Simulation summary

1. N2STi2 (space group Cmc21), +1% strain applied along the [001] axis: LDA computed VBM–CBM gap 1.24 eV
2. BaBi2Sc2S7 (space group R32): r²SCAN computed VBM–CBM gap 2.83 eV
3. Pb4Se3SnTe2 (space group I4mm), under biaxial strain of +2% in the (001) plane, other dimensions fixed: GGA-PBEsol computed VBM–CBM gap 0.19 eV
4. FeGe4Sc2Sn2 (space group I4/mmm): HSE computed VBM–CBM gap 0.00 eV
5. C6H11NO2 (space group Pna21), P = 8 GPa: r²SCAN computed VBM–CBM gap 5.00 eV
6. Au6Bi3SbSn2 (space group Amm2), under uniaxial strain of +1.6% in the [001] direction, other dimensions fixed: HSE computed VBM–CBM gap 0.00 eV
7. Al3CoIr8Ti4 (space group P4/mmm), P = 8 GPa: PBEsol+DMFT computed VBM–CBM gap 0.00 eV
8. CuO3Sn2 (space group Pmmn): r2SCAN+D3(BJ) computed VBM–CBM gap 0.00 eV
9. CoRh (space group R-3m): WC computed VBM–CBM gap 0.00 eV
10. SiTiV (space group P4/nmm): r²SCAN computed VBM–CBM gap 0.00 eV
11. Ba3RhC3N3 (space group P63/m), -1.6% uniaxial strain along [11-20]: r²SCAN computed VBM–CBM gap 0.58 eV
12. AuV (space group P4/mmm), -1.5% strain applied along the [001] axis: AM05 computed VBM–CBM gap 0.00 eV
13. C7H11NO4 (space group P21), P = 1 GPa: r2SCAN+rVV10 computed VBM–CBM gap 5.00 eV
14. Au3PdSr4 (space group Pmm2): GGA-PBEsol computed VBM–CBM gap 0.00 eV
15. Be2Zn3S5 (space group R3m), -1.2% uniaxial strain along [0001]: GGA-PBEsol computed VBM–CBM gap 2.65 eV
16. BeCdSe3Zn (space group Imm2), -3.6% strain applied along the [010] axis: GGA-PBEsol computed VBM–CBM gap 1.21 eV
17. LaNi2Pd3 (space group P6/mmm): LDA computed VBM–CBM gap 0.00 eV
18. monoclinic Ga2S3 (space group Cc), +1.12% shear strain between [001] and [010]: HSE computed VBM–CBM gap 3.00 eV [lab value: unstrained Ga2S3 (Cc): band gap 3.2 eV]
19. Ti4Co3IrP4 (space group P-43m): RS-DDH computed VBM–CBM gap 1.35 eV
20. SnSi5C6 (space group R3), -3% uniaxial strain along [0001]: HSE06@PBE computed VBM–CBM gap 3.29 eV
21. Be3Hg2Se3Te2 (space group Cm): HSE computed VBM–CBM gap 1.30 eV
22. CoGaRuZr (space group F-43m): HSE (remark: doubtful) computed VBM–CBM gap 0.41 eV
23. AuCu2GeTe4 (space group Fmm2): GGA-PBEsol computed VBM–CBM gap 0.00 eV
24. Ag2As2Ba (space group I4/mmm), under uniaxial strain of +1.6% in the [001] direction, other dimensions fixed: r²SCAN computed VBM–CBM gap 0.00 eV
25. F4KO2OsRb (space group Cm), P = 12 GPa: GLLB-SC computed VBM–CBM gap 2.66 eV
26. SiGe (space group P-6m2), +0.75% biaxial strain in the (10-10) plane: GW (G₀W₀@r2SCAN) computed VBM–CBM gap 0.94 eV [lab value: Si0.5Ge0.5 (alloy, amorphous): optical gap 1.43 eV (film, hydrogenated a-Si,Ge:H, about 50 at.% Ge, magnetron sputtered, Tauc plot)]
27. C4H5BrN2O (space group P-1), under biaxial strain of -3% in the (001) plane, other dimensions fixed: HSE06+D3 computed VBM–CBM gap 5.10 eV
28. Nb16CuPt (space group Cmmm), +2.4% biaxial strain in the (010) plane, other dimensions held: HISS+SOC computed VBM–CBM gap 0.00 eV
29. Li3NbO4 (space group I-42m), at the lattice parameters of Li3VO4: DD-r2SCANH computed VBM–CBM gap 8.59 eV
30. Pt3S2Se3Te (space group Cm): HSE computed VBM–CBM gap 0.00 eV
31. BiO3Sc (space group P-3m1): r²SCAN computed VBM–CBM gap 2.17 eV
32. Ge2IrNi (space group P21/m): HISS+SOC computed VBM–CBM gap 0.00 eV